Calculated properties

Calculations on the band of the Si-O stretch of OH bonded to Si (mixed with the bend of OH bonded to Si; motion of the slab's own bonds; the higher in wavenumber of 2 such; 5 modes per cell) at the reacting site after the step O-MoOCl3* + H → O-MoOCl2* + HCl (earlier: MoOCl4 binds at O-H and loses Cl as HCl) on α-cristobalite SiO$_2$(101) surface with 4.9 single silanol groups per nm² (in-plane cell area of 1.6 nm²) with r2SCAN+rVV10 (remark: such values missed their lab check in r2SCAN+rVV10; the product may have lower forms) yield an ω$_{harm}$ (intensity-weighted mean) of 966 cm^-1 and a harmonic wavenumber with deuterium substituted for hydrogen of 924 cm^-1.